First-principles data

We ran hybrid DFT (HSE06) on an interstitial iron atom in Ge (at the measured lattice, charge +1, spin 3/2, about C3v symmetry, nucleus: Ge with 4 Ge at 2.43 to 2.44 Å, 4.99 Å from the atom with the most spin) (remark: the isotropic part lacks core polarization) and found that its ⁷³Ge isotropic HF parameter a is -2.29 MHz and its ⁷³Ge dipolar hyperfine constant T (A∥ = a_iso + 2T) is -0.33 MHz.